Compound & Symmetry & System & Method & Remark & Result \\
\hline
Hf3Zn2 & P4/mmm & (101) surface plane, film thickness 6.3 Å & WC & doubtful: it includes the strain energy of another functional's geometry & surface energy 2.3 J/m2 \\
MoNi3 & Pmmn & (001) surface, 4.4 Å film & HSE06 & - & work function 4.9 eV \\